Calculations on Ba4Zr2SnPbO12 in I4/mmm, tetragonal with GGA-PBEsol (remark: doubtful) yield a hole mass (harmonic mean over directions) of 1.384 m_e.

With SevenNet-0 (machine-learned potential), we obtain for Nb3V3Ga2 in R32, rhombohedral a volume of 16 Å³ per atom.

With GGA-PBEsol, we obtain for the (111) facet of NiSi2 (nickel disilicide) in Fm-3m, cubic (15.7 Å thick) a work function of 4.7 eV. In experiments on NiSi2 (Fm-3m), the work function is 5.03 eV.

Calculations on TiO2 in P6222 with GW (G0W0 from PBE) yield a calculated band gap of 5.5 eV. Measurements on TiO2 (phase not stated) find a band gap of 3.2 eV (pure).